DFT results

Compound; Space group; Case; Theory; Remark; Result
YVO₄; Cmcm, no. 63; F_O, 8f site at (0, 0.26, 0.06); r2SCAN with HSE06 band edges; further charges may be stable; "no. of unpaired e⁻ (charge +1) 0.00; no. of unpaired e⁻ (charge 0) 1"
CaF2; -; Al migration by the vacancy mechanism, fluorite-type, on Ca's site, paired with a vacancy of Ca, charge -1; RPA+ on HSE06's orbitals; this method missed its lab check; migration energy for three-dimensional diffusion 1.66 eV
pyrite-type SiP2; Pa-3; dilute Ru solute; r²SCAN; it replaces Si; "heat of solution ΔH_sol at the solubility limit 0.61 eV; volume change -0.5 Å³ per solute atom"
Cu₃AsSe₄; I4̄2m, no. 121; dilute Al dopant; r²SCAN; it replaces As; "heat of solution ΔH_sol at the solubility limit -0.18 eV; volume change -5.8 Å³ per solute atom"
Rb₂Cu₂TiS₄ (100) surface; P4₂/mcm, no. 132; half a layer of Cu termination above Rb, from the bulk band edges; r²SCAN; -; VBM depth below vacuum 3.71 eV
Mn₅B₆ (131) surface; Cmmm, no. 65; B termination above Mn₂B₂; r²SCAN; -; perpendicular relaxation of the outermost boron atoms away from the slab's central plane -0.06 Å
In2Te5(I); Cc; Te vacancy, site 4a at 0.49 0.27 0.74; DD-RSH-CAM; further charges may be stable; "(2+/0) thermodynamic transition level above the valence band edge 0.10 eV; (2+/0) thermodynamic transition level below the conduction band edge 1.43 eV; (0/2-) thermodynamic transition level above the valence band edge 1.13 eV; (0/2-) thermodynamic transition level below the conduction band edge 0.41 eV"
trigonal K₂GeF₆; -; Cl_F; r2SCAN with HSE06 band edges; further charges may be stable; "(2+/+) thermodynamic transition level above the valence band edge 1.08 eV; (2+/+) thermodynamic transition level below the conduction band edge 7.66 eV; (+/0) thermodynamic transition level above the valence band edge 1.86 eV; donor ionization energy (+/0) 6.88 eV"